DFT results

## amorphous Ga-Zn oxide (Ga:Zn = 1:1), Ga atom (bonded to 4 O at 1.80 to 1.92 Å), defect-free, quenched sample 2
LAK on r²SCAN geometries results
remark: such values missed their lab check; a learned potential made the glass
quadrupole coupling C_Q of ⁷¹Ga: -12.4 MHz

## aqueous equilibrium N2H6²⁺ ⇌ N2H5⁺ + H⁺, ligand, in any protonation state: hydrazine
r²SCAN-D4/SMD//B3LYP-D4 with no outer waters and a literature proton hydration energy results
remark: the same calculation in ωB97M-V/SMD missed its lab check; the method's mean absolute error on like measurements is 3.4 log units
pKa at 25 °C: -11.7

## gaseous RuI3, name: ruthenium triiodide
ωB97M-V//ωB97X-D3(BJ) results
Ru 4d share of the extra electron's orbital in the relaxed anion: 87 %
Ru 5s share of the extra electron's orbital in the relaxed anion: 9 %
I 5p share of the extra electron's orbital in the relaxed anion: 4 %
root-mean-square radius of the extra electron's orbital in the relaxed anion: 1.2 Å

## amorphous InGaZnO4 of low density (4.75 g/cm³), O atom (bonded to 1 In and 2 Ga; 3.47 Å from the defect) at interstitial H (charge -1; as a hydroxyl; nearest metals Ga at 2.3 Å, Zn at 2.5 Å, Ga at 2.7 Å, Ga at 2.8 Å and Zn at 3.0 Å)
HSE06 on r²SCAN geometries results
remark: such values missed their lab check; a learned potential made the glass; it may ionize in a larger cell; metals trap two of the electrons, and in HSE06 such forms are almost never as stable as charge +1; includes a lasting rearrangement of the glass
quadrupole coupling C_Q of ¹⁷O: 5.56 MHz

## reaction Ru(dmpd)2* + O* → Ru(CH3C(CH2)CHC(CH2)CH2)(dmpd)* + OH* on Ru(10-15), dmpd: 2,4-dimethylpentadienyl
harmonic transition-state theory on r²SCAN+rVV10//rev-vdW-DF2 results
remark: the same calculation in rev-vdW-DF2 missed its lab check on barriers; a much lower path may exist
log10 of the forward rate constant in s⁻¹ (200 °C, per site at unit coverages): -9.6
log10 of the forward rate constant in s⁻¹ (300 °C, per site at unit coverages): -5.7
log10 of the forward rate constant in s⁻¹ (400 °C, per site at unit coverages): -2.9
log10 of the backward rate constant in s⁻¹ (300 °C, per site at unit coverages): -16.8

## vacuum-separated HfO$_2$ (101) slab containing 8 cation planes and constructed from the non-centrosymmetric orthorhombic structure (space group Pca2_1), c as the polar axis, biaxial strain of -1.5%, no adsorbates, positive and negative faces defined by the unrelaxed slab's polarization
r²SCAN+rVV10 results
remark: not checked against measurements
energy of the equally strained crystal that it was cut from relative to the bulk monoclinic (P21/c) phase without strain: 65.0 meV per cation

## amidinate ligand transfer to the Ni(111) surface (AlH(Me-amd)* → AlH* + Me-amd*), Me-amd: N,N'-dimethylacetamidinate
harmonic transition-state theory on rev-vdW-DF2 results
remark: this method missed its lab check on barriers
log10 of the forward rate constant in s⁻¹ (200 °C): 9.7
log10 of the forward rate constant in s⁻¹ (300 °C): 10.5
log10 of the forward rate constant in s⁻¹ (400 °C): 11.1
log10 of the backward rate constant in s⁻¹ (300 °C, per site at unit coverages): 11.5

## gas-phase ion-pair formation e⁻ + Rh(EtCp)(CO) → Rh(CO)⁺ + EtCp⁻ + e⁻
r²SCAN-D4//ωB97X-D3(BJ) results
remark: not checked against measurements; a ground state's spin is unsure
thermochemical threshold energy at 0 K: 9.43 eV

## densified amorphous SiO2, one H2O molecule, at one cell's bottleneck, in a ring of 7 Si and 7 O atoms, centred 2.16 Å from the nearest atom of the undisturbed glass, closest contact H to O 1.87 Å
transition-state theory on r²SCAN+rVV10 results
remark: not checked against measurements; the glass is a bond-switching model; may hold only below about 10^5 Pa; a lower path may be missing; uncertain by an order of magnitude or more; a real film may be far more permeable
log10 of the permeability in mol/(m s Pa) (that cell's, dilute gas, 25 °C): -28.1

## Si$_4$O$_5$N$_2$-covered Si(001), Si atom (bonded to 1 O at 1.64 Å and 3 Si at 2.30 to 2.38 Å; 3.7 Å from the defect's centre; 2.4 Å into the Si from the interface) at an N vacancy (charge +1; 1.0 Å into the amorphous Si4O5N2 from the interface) in a stack
PBEsol ΔSCF on HSE06 geometries results
remark: atoms' shifts narrowly missed their lab check; one small model of the interface; atoms move off their sites; the frozen core made Si's shifts 12% too large in test molecules
core-level Si 2p binding-energy shift (relative to the mean line inside the Si without the defect): 0.88 eV
initial-state part of the Si 2p shift (relative to the mean line inside the Si without the defect): 0.73 eV
final-state (screening) part of the Si 2p shift (relative to the mean line inside the Si without the defect): 0.15 eV

## gaseous MoH5, name: molybdenum pentahydride
r²SCAN-D4//ωB97X-D3(BJ) results
remark: not checked against measurements
vertical ionization energy: 9.07 eV
adiabatic ionization energy (the cation is rearranged): 7.69 eV
vertical electron affinity: 0.86 eV
adiabatic electron affinity: 1.48 eV
anion vertical detachment energy: 2.51 eV

## gas-phase addition TS for MoO$_2$Cl$_2$ + SiH$_2$Cl$_2$ → MoO(SiH$_2$ClO)Cl$_3$, S = 0 pathway
ωB97X-D3(BJ) results
magnitude of the imaginary frequency: 169 cm-1
total Hirshfeld charge on the first reactant's atoms: 0.04 e

## Ti(C$_2$H$_5$)(CH$_3$)Cl$_2$* on Al-terminated Al$_3$Ti(110)
rev-vdW-DF2 results
remark: this method missed its lab check
formation energy (against Ti(s), CH4(g), HCl(g) and H2(g)): -2.45 eV

## the reaction Mo(NH2)(CO)* → Mo(NH)(CO)* + H* on Mo/N-terminated β-Mo2N(001)
rev-vdW-DF2 results
remark: this method missed its lab check
activation barrier from the adsorbed reactant: 1.29 eV

## bare W(110) vs. β-Si$_3$N$_4$(0001), σ(OH) = 6.0 nm⁻², σ(NH) = 6.0 nm⁻², initial uptake of tetrakis(dimethylamido)hafnium after the inhibitor 3-hexyne (100 Pa; a layer with a one-molecule gap in each cell wherever it stays), under 10 Pa of precursor
transition-state theory on optB88-vdW//r²SCAN+rVV10 (no better than guessing on published processes) results
remark: r2SCAN+rVV10 missed its lab check on sticking probabilities; first steps on ideal surfaces, not a film's selectivity; the slab has a lower form; this approach missed its lab check on selectivity; uptake on W(110) is rough
log10 of the uptake rate on W(110) over that on hydroxylated Si3N4 (150 °C): -7.8
log10 of the uptake rate on W(110) over that on hydroxylated Si3N4 (250 °C): -8.4
log10 of the uptake rate on W(110) over that on hydroxylated Si3N4 (350 °C): -8.7

## ZrSiO4 (space group I41/amd), In on Zr's site, in the growth that favours it most, with chemical potentials relative to the elements of -2.98 eV for In and -9.17 eV for Zr
r²SCAN with HSE06 band edges results
remark: not checked against measurements
formation energy with Fermi level at valence band top (charge +1): 2.61 eV
formation energy with Fermi level at valence band top (charge -1): 3.40 eV
formation energy with Fermi level in mid gap: 0.18 eV

## amorphous Si$_3$N$_4$, surface groups: 4.3 NH$_2$/nm² + 4.3 NH/nm², reaction [C5H7O2]* + HfCp2Me2 → Me* + [C5H7O2]Hf(C5H5)2Me (HfCp2Me2 = bis(cyclopentadienyl)dimethylhafnium) at a full inhibitor layer of acetylacetone (enol) (bound by Hacac + NH2* → C5H7O2* + NH3; 3.4 per nm²), supercell area 1.16 nm², p$_{gas}$ = 10 Pa
transition-state theory on HSE06-D3(BJ)//r²SCAN+rVV10 results
remark: not checked against measurements; from a constrained structure, not a true saddle; its edge-sharing tetrahedra may be unusually reactive; one patch of a glass that a learned potential made; the final products' energy is unknown; the slab has a lower form; with estimated vibrations
log10 of the net rate per site in s⁻¹, ignoring competing reactions (150 °C): -57.6
log10 of the net rate per site in s⁻¹, ignoring competing reactions (250 °C): -47.1
log10 of the net rate per site in s⁻¹, ignoring competing reactions (350 °C): -40.1

## reaction Rh(acac)(CO)2* → Rh(acac)(CO)* + CO* on Al/Rh-terminated RhAl(110), acac: acetylacetonate
r²SCAN+rVV10//rev-vdW-DF2 results
remark: the same calculation in rev-vdW-DF2 missed its lab check
activation barrier from the adsorbed reactant: 0.55 eV
energy of the transition state relative to the gas-phase reactant: -2.66 eV

## 2nd TS for Si-O cleavage with HF$_2$⁻(aq) as the etching species and the Si(OH)$_3$-OSiH$_3$ cluster standing in for SiO$_2$, 2 further explicit waters, etchant at 1 mol/L, associative path; at this point: H transfer
B3LYP-D4/C-PCM results
Si-O distance (bond to the leaving group): 1.905 Å
magnitude of the imaginary frequency: 69 cm-1

## NH$_2$ adsorption complex on clean W(110), not dissociated, surface concentration 0.88E14 cm-2
r²SCAN+rVV10 results
remark: at best metastable, as a reacted form is lower in r2SCAN+rVV10
deformation energy of the surface: 0.15 eV
deformation energy of the adsorbate: 0.03 eV
interaction energy of the deformed adsorbate and surface: -4.09 eV
nonlocal dispersion term of the adsorption energy: -0.17 eV
zero-point energy change on adsorption: 0.20 eV
highest harmonic wavenumber of the adsorbate: 3515 cm-1

## o-Hf$_{0.5}$Zr$_{0.5}$O$_2$ (Pca2₁, polar), (101) film, 0% biaxial strain, one Hf$_{16}$Zr$_{16}$O$_{64}$ SQS
r²SCAN+rVV10 results
volume per cation site: 33.49 Å³
mean polar displacement of the anions from their fluorite sites: 0.288 Å
mean in-plane stress (positive if tensile): 0.0 GPa

## flake-C13 adsorbed on Mo(110), flake-C13: three fused rings of six bare carbon atoms, around one that they share
RPBE//rev-vdW-DF2 results
remark: the same calculation in rev-vdW-DF2 missed its lab check
formation energy (against CH4(g) and H2(g)): 21.14 eV

## reactant complex of the gas-phase addition Ta((CH3)3CN)(N(CH3)2)3 + N2H4 → Ta((CH3)3CNH)(N(CH3)2)3(NH2NH), S = 0
ωB97M-V//ωB97X-D3(BJ) results
remark: not checked against measurements
enthalpy at 298 K relative to the separated reactants: -41.8 kJ/mol

## clean Ti-terminated TiN(111) surface with an adsorbed Sb_6 cluster, energetically preferred flat adsorption geometry
DFT (PBEsol) results
remark: the slab's magnetism may be an artefact
shortest Sb-Sb distance within the cluster: 3.17 Å
shortest distance to a surface Ti atom: 2.77 Å
net Bader charge on the cluster: -3.83 e
net Hirshfeld spin moment on the cluster: 0.0 μB
adhesion energy against the free cluster frozen in this shape (positive if bound): 23.19 eV